DFT results

formula & space group & functional & remark & result \\
\hline
Ga6AlP3As4 & R3m & DFT (PBEsol) & - & bulk modulus 76 GPa \\
orthorhombic HgMg₃O₄ & Pmm2 & hybrid DFT (HSE06) & doubtful & calculated smallest direct gap 2.353 eV \\